TaVO₅ (tantalum vanadium oxide) (P2₁/m) by r2SCANh -> theoretical minimum direct energy gap 2.992 eV
InAlO₃ (indium aluminum oxide) (P6₃/mmc), (10-10) face, 5.6 Å thick by PBE0@PBE -> theoretical minimum direct energy gap 3.877 eV
TiO₂ (titanium oxide), (001) slab, thickness of about 9 Å, with substitution of the outermost O by Se by DFT (PBEsol) -> theoretical minimum direct energy gap 1.872 eV
SnGeSSe (R3m), (11-20) surface, 6.0 Å film by HSE06@PBE -> theoretical minimum direct energy gap 1.728 eV
GaAl2As3 (Imm2) by GLLB-SC -> theoretical minimum direct energy gap 2.569 eV
CdZnTe2, (110) film, about 9 Å thick by HSE06@PBE -> theoretical minimum direct energy gap 2.378 eV
ZrOSe (P2₁3), (001) face, 11.6 Å thick by HSE03 -> theoretical minimum direct energy gap 2.241 eV
GaS (gallium sulfide) (P-6m2), 2D slab, 1 layer thick by DFT-LDA -> theoretical minimum direct energy gap 2.581 eV; vs lab value: bulk GaS (hexagonal layered, P63/mmc): smallest direct gap = 3.1 eV